porous methylated silica glass (SiCOH) containing two CH3 groups per three Si (modeled by Si₂₇C₁₈O₄₅H₅₄), one CH4 molecule, at the migration bottleneck of one glass model, centred 2.79 Å from the nearest atom before gas insertion, tightest contact 2.40 Å from guest H to host H by rev-vdW-DF2 on r²SCAN+rVV10 geometries (remark: not checked against measurements; the glass is a bond-switching model; what the saddle joins is unconfirmed; one of the path's saddles is unconfirmed, so the barrier may be too low; a lower path may be missing; the top is approximate, as no saddle converged) → barrier to permeation (highest point of the easiest path through the glass, relative to the free gas) -0.11 eV, barrier to diffusion (highest point of the easiest path through the glass, relative to the lowest site) 0.17 eV
low-density a-SiO₂, one NH3 molecule, bottleneck geometry for a single cell: centre to nearest atom of the empty glass 2.8 Å, ring composition 9 Si and 9 O, shortest guest–glass separation H···O 2.33 Å by PBE0-D3(BJ) on r²SCAN+rVV10 geometries (remark: not checked against measurements; the glass is a bond-switching model; one of the path's saddles is unconfirmed, so the barrier may be too low; a lower path may be missing; the top is approximate, as no saddle converged) → barrier to permeation (highest point of the easiest path through the glass, relative to the free gas) -0.20 eV, barrier to diffusion (highest point of the easiest path through the glass, relative to the lowest site) 0.51 eV